Simulation summary

GGA-PBEsol run on AlIrMnNb in F-43m finished: lowest optical phonon at the zone centre (negative if imaginary) = 198.1 cm⁻¹
GGA-PBEsol run on CuGa₂Pd in P4/mmm finished: lowest optical phonon at the zone centre (negative if imaginary) = 88.58 cm⁻¹
r2SCAN meta-GGA run on L12 TiAl3 in Pm-3m, -1% uniaxial strain along [110] finished: lowest optical phonon at the zone centre (negative if imaginary) = 272.0 cm⁻¹
PET-OMat-S (machine-learned potential) run on CrF₆W in R-3 finished: lowest optical phonon at the zone centre (negative if imaginary) = -358.9 cm⁻¹